orthorhombic Pd₃Be (Cmcm, no. 63)
functional: PBEsol + Boltzmann transport
remark: the same calculation in r2SCAN missed its lab check
electron mean free path λ along a at 295 K, from the ρλ product and the phonon-limited resistivity: 21.5 nm
electron mean free path λ along b at 295 K, from the ρλ product and the phonon-limited resistivity: 17.9 nm
electron mean free path in the c direction at 295 K, as the ρλ product over the electron-phonon resistivity: 15.7 nm
λ_e along a (current-weighted, T = 295 K): 23.3 nm
current-weighted electron MFP along b at 295 K: 19.1 nm
c-axis electron mean free path at 295 K (current-weighted average): 16.9 nm

the reaction Rh(EtCp)(chd)* → Rh(cyclo[C(CHCH3)CHCHCHCH])(chd)* + H* on Rh(111) precovered with 5.7 NH per nm², 1.57 nm² cell, chd: 1,3-cyclohexadiene
functional: rev-vdW-DF2
remark: the barrier may be too high, as the path starts above the reactants' lowest state
TS C···H distance (bond cleavage): 1.46 Å
ν‡ (magnitude of the imaginary frequency, fixed slab): 895 cm-1
net Bader charge of the adsorbate at the transition state: -0.09 e
ZPE correction to the forward barrier: -0.25 eV

a-SiO₂ (4.1 OH/nm²), reaction (O)2ZrCl2* + H2O → (O)2ZrCl(OH)* + HCl (co-reactant's ligand exchange; following O-H* + ZrCl4 → O-ZrCl3* + HCl and then O-H* + O-ZrCl3* → (O)2ZrCl2* + HCl; the grafted Zr is bonded to two O and one OH of the surface), lateral cell size 1.45 nm²
functional: HSE06-D3(BJ)//r²SCAN+rVV10 with a ωB97M-V cluster correction
remark: not checked against measurements; one patch of a glass that a learned potential made
net energy change from isolated reactants to isolated products: 0.42 eV
pre-desorption reaction energy E_rxn (vs. separated reactants): -0.05 eV
energy of desorption of the volatile reaction product: 0.47 eV

orthorhombic antipolar HfO₂ (space group No. 61, Pbca) containing gadolinium on 6.25% of its cation sites and charge-balancing oxygen vacancies on 1.56% of its O sites, +2% biaxial strain relative to the polar phase's (001) plane, lowest-energy orientation for this phase, one Hf₃₀Gd₂O₆₃ SQS cell
functional: HSE06 on r²SCAN+rVV10 geometries
remark: not checked against measurements
ΔE relative to the polar Pca2_1 film: -13.3 meV per formula unit